Calculations on the Zn₂Au₂LaMg (10-10) surface in P-3m1, no. 164 (3.9 Å film) with r²SCAN yield a surface energy of 1.21 J/m².
With r²SCAN, we obtain for a (100) film of Ti2MoAl3 (about 8 Å thick (on the ordered crystal's own axes), with Ge for the outermost Al) a work function of 3.61 eV.
Calculations on the (100) surface of B19 TiAu in Pmma (4.6 Å film) with HSE12s (remark: doubtful: it includes the strain energy of another functional's geometry) yield a surface energy of 1.43 J/m².
Calculations on the (010) surface of Rb3LaCl6 in C2/m (16.0 Å film) with HSE yield an ionization potential of 7.81 eV.
Calculations on ordered PbSnSe₀.₅Te₁.₅ in Cm, no. 8 with HSE yield a median energy of the optical transitions of 2.063 eV.
Calculations on AlPt₆Hf in P4/mmm, no. 123 with r2SCAN+SOC yield a volume of 15.4 Å³ per atom.
With PET-MAD-S 1.6 (machine-learned potential), we obtain for the ZnNb₄Ti₄ (100) surface in I4/mmm, no. 139 (9.4 Å film) a surface energy of 2.29 J/m².
Calculations on the cementite-type Cr₃C (001) surface (6.7 Å film) with GGA-PBEsol yield a work function of 4.58 eV.